Calculated properties

Calculations on thermal ALD of NiSi on Ni/Si-terminated NiSi(010) (axes b < a < c) from Ni(EtCp)2, then SiCl4, then H2 (doses: 10 Pa for 2 s then 100 Pa for 10 s then 100 Pa for 10 s, with 5 s purges) with a mean-field microkinetic model on r²SCAN+rVV10//rev-vdW-DF2 (worse than guessing on published processes) (remark: this model missed its lab check; growth from the precursor alone may be false; the model has no sink for the precursor's carbon, so any that stays limits growth; no growth of NiSi, with solid SiC favoured; that may be false, as this functional puts deposition too far uphill) yield a net Ni gain per ALD cycle at a substrate temperature of 200 °C of 0.00 atoms/nm², a net Si gain per ALD cycle at a substrate temperature of 200 °C of 0.00 atoms/nm², a net Ni gain per ALD cycle at a substrate temperature of 400 °C of 0.00 atoms/nm² and a net Si gain per ALD cycle at a substrate temperature of 400 °C of 0.0097 atoms/nm².